r2SCAN gives RhMnTe (F-43m, cubic) a shortest Mn–Rh distance of 2.66 Å and a shortest Rh–Te distance of 2.66 Å.
r2SCAN+rVV10 predicts that HfCu₂K₂Te₄ (C2/m, monoclinic) has a shortest Cu–Te distance of 2.63 Å, a shortest Hf–Te distance of 2.90 Å and a shortest K–Te distance of 3.43 Å.
r2SCAN gives CuPd (R-3m, rhombohedral) a shortest Pd–Cu distance of 2.62 Å.
r2SCAN predicts that Chevrel-phase Mo₆KS₈ has a shortest Mo–S distance of 2.39 Å and a shortest K–S distance of 2.90 Å.